{"compound": "Ca2IrPd3Sb4", "space_group": "P-4m2", "method": "r²SCAN", "wavelength of the reflectance dip [nm]": 500, "reflectivity at the dip wavelength [%]": 33}
{"compound": "Sr₂CaIrO₆", "space_group": "I4/m", "method": "r²SCAN", "hole effective mass in the ab plane [m0]": 3.2}
{"compound": "RbTbSnBr₆", "space_group": "P312", "method": "r2SCAN+rVV10", "electron effective mass in the ab plane [m0]": 1.6, "m_e* along c [m0]": 2.0}
{"compound": "YHf₃Pd₁₂", "space_group": "P4/mmm", "method": "r²SCAN", "volume-specific absorption cross-section σ_abs/V of a small sphere in H₂O (400–700 nm) [μm²/μm³]": 6.5, "volume-specific absorption cross-section σ_abs/V of a small sphere in H₂O (700–1350 nm) [μm²/μm³]": 1.4}
{"compound": "PdSbTe₄", "space_group": "P2/m", "system": "Sb-121 Mossbauer data", "method": "r2SCAN+rVV10", "Sb Mössbauer shift δ (w.r.t. InSb) [mm/s]": -3.80, "eQV_zz(Sb) [mm/s]": -2.33, "EFG tensor eigenvalue V_zz for Sb [×10²¹ V/m²]": 5.31, "antimony electric field gradient (EFG) asymmetry parameter": 0.83}
{"compound": "LaScPd₂", "space_group": "P4/mmm", "method": "r²SCAN", "DOS at E_F [per eV per atom]": 0.92}
{"compound": "CaV2F12", "space_group": "P-1", "method": "r2SCAN+rVV10", "heat of formation [eV/atom]": -3.24}
{"compound": "Li₆FeV(CO₃)₂(PO₄)₂", "space_group": "Pm", "method": "HSE06", "calculated band-gap energy [eV]": 3.36}
{"compound": "rock-salt hafnium nitride", "space_group": "Fm3̄m", "method": "r²SCAN", "interband imaginary permittivity ε″ at 0.5 eV": 4.4, "interband imaginary permittivity ε″ at 0.75 eV": 1.9, "interband imaginary permittivity ε″ at 1 eV": 1.1, "interband imaginary permittivity ε″ at 1.25 eV": 0.79, "interband imaginary permittivity ε″ at 1.5 eV": 0.60, "interband imaginary permittivity ε″ at 2 eV": 0.41}
{"compound": "K₂CuP₂O₇", "space_group": "Pnma", "method": "r2SCAN+U", "EFG tensor eigenvalue V_zz for Cu [×10²¹ V/m²]": -15.8, "copper electric field gradient (EFG) asymmetry parameter": 0.07, "Cu NQCC (absolute value) [MHz]": 83.9, "highest Cu NQR frequency [MHz]": 42.0}
{"compound": "Y₄Pd₃Zn", "space_group": "Pmm2", "method": "r²SCAN", "unscreened Drude plasma frequency ħω_p [eV]": 3.30, "minimum unscreened ħω_p over polarizations [eV]": 2.39, "lowest plasmon excitation energy [eV]": 11.96, "localised surface plasmon Q factor (−ε_1/ε_2) for 633 nm light": 0.29, "total solar absorptance of an opaque surface [%]": 39, "luminous transmittance of a 10 nm thick film [%]": 34}
{"compound": "Pd₂Zn", "space_group": "P2/m", "method": "r²SCAN", "DOS at E_F [per eV per atom]": 0.36}
{"compound": "Mg5Ga2", "space_group": "Ibam", "method": "r²SCAN", "single-crystal elastic constant C44 [GPa]": 31.6, "single-crystal elastic constant C55 [GPa]": 35.9, "single-crystal elastic constant C66 [GPa]": 19.8}
{"compound": "CrSbF₁₀", "space_group": "P2₁/c", "method": "r2SCAN+U+rVV10", "shear modulus [GPa]": 12.2, "E-modulus [GPa]": 29.6, "Poisson's ratio": 0.22, "ρ_calc [g/cm3]": 3.91, "bulk modulus of elasticity [GPa]": 17.1, "universal elastic anisotropy (A_U)": 0.51}
{"compound": "BaCu₂As₄", "space_group": "Fddd", "method": "r²SCAN", "wavelength of the reflectance dip [nm]": 450, "reflectivity at the dip wavelength [%]": 40}
{"compound": "Cs₅TcO₄F₂", "space_group": "Amm2", "method": "r2SCAN+rVV10", "conduction-band effective mass along b [m0]": 0.59, "m_e* along c [m0]": 0.69, "electron effective mass along a [m0]": 0.88}
{"compound": "Gd3Mg3CuGa2", "space_group": "P-62m", "method": "r²SCAN", "magnetization M [μ_B/atom]": 0.00}
{"compound": "SrCoSbO5", "space_group": "C2/c", "method": "HSE06", "calculated band-gap energy [eV]": 3.06}
{"compound": "NiPd₃Ge₂", "space_group": "Ibam", "method": "r²SCAN", "minimum Ni–Ge interatomic distance [Å]": 2.38, "minimum Pd–Ge interatomic distance [Å]": 2.43}
{"compound": "CuInTiS3", "space_group": "P21/m", "method": "r2SCAN shifted to the HSE06 gap", "n(0)": 3.69, "ε_inf": 13.6, "index of refraction n for 589 nm light": 3.95, "long-wavelength refractive-index anisotropy": 0.079, "double refraction for 589 nm light": 0.182, "energy at which direct absorption first reaches 1 per micrometre [eV]": 0.65}
{"compound": "DyMoO4Br", "space_group": "P-1", "method": "r²SCAN", "ΔE(VB1–VB2) [eV]": 0.60}
{"compound": "Ag₃Sc₃HfSe₈", "space_group": "R3̄m", "method": "r²SCAN", "EFG tensor eigenvalue V_zz for Hf [×10²¹ V/m²]": -0.111, "hafnium electric field gradient (EFG) asymmetry parameter": 0.00, "Hf NQCC (absolute value) [MHz]": 9.04, "highest Hf NQR frequency [MHz]": 1.94}
{"compound": "FePt₃Al", "space_group": "C2/c", "method": "r²SCAN", "N(E_F) including spin-orbit coupling [per eV per atom]": 0.42, "E_coh (SOC) [eV/atom]": 5.33}
{"compound": "CuAlCr4Te8", "space_group": "F-43m", "method": "r2SCAN+rVV10", "bulk modulus B [GPa]": 62}